{"compound": "IGZO", "space_group": "P2/m, No. 10", "system": "Hf-vacancy pair (Hf_In–V_In), Ga and Zn ordered in rows, charge -1, spin 1/2, on the In site with 6 O at a mean 2.19 Å and the In site with 6 O at a mean 2.19 Å, about C1 symmetry, nucleus: In with 6 O at 2.10 to 2.26 Å, 2.23 Å from the atom with the most spin", "method": "DFT-HSE06", "e²Qq/h of ¹¹⁵In [MHz]": 160, "asymmetry parameter η": 0.50, "atomic spin population (Voronoi partitioning) [electrons]": -0.005, "l = 0 projected spin population in the atom's PAW sphere [electrons]": -0.003, "p contribution to the site's PAW-sphere spin magnetisation [electrons]": -0.005}
{"compound": "bixbyite In2O3", "space_group": "Ia-3", "system": "Ga on In's site next to a vacancy of In, charge 0, spin 1/2, on the In site with 6 O at a mean 2.19 Å and the In site with 6 O at a mean 2.19 Å, about C1 symmetry, nucleus: In with 6 O at 2.09 to 2.49 Å, 2.49 Å from the atom with the most spin", "method": "DD-PBE0 on HSE06 geometries", "e²Qq/h of ¹¹⁵In [MHz]": 276, "atomic spin population (Voronoi partitioning) [electrons]": -0.001}